Ru in P63/mmc, No. 194, Ti-Cl complex (substitutional Ti and off-center substitutional Cl on two Ru sites), supercell size: 96 sites; PBEsol on rescaled r²SCAN geometries (remark: not checked against measurements; may include binding to the vacancy beside Cl; only an order of magnitude, with no vibrational entropy); log₁₀ Keq for the pairing reaction X + Y ⇌ XY at 100 °C (dilute limit, concentrations normalized per host atom): 5.3; log₁₀ Keq for the pairing reaction X + Y ⇌ XY at 400 °C (dilute limit, concentrations normalized per host atom): 3.2
Mo in Im-3m, No. 229, interstitial-substitutional H-P pair (P on the Mo site), supercell size: 108 sites; RPBE on rescaled r²SCAN geometries (remark: not checked against measurements; may not be converged with the k-mesh; only an order of magnitude, with no vibrational entropy); log₁₀ Keq for the pairing reaction X + Y ⇌ XY at 100 °C (dilute limit, concentrations normalized per host atom): 1.8; log₁₀ Keq for the pairing reaction X + Y ⇌ XY at 400 °C (dilute limit, concentrations normalized per host atom): 1.6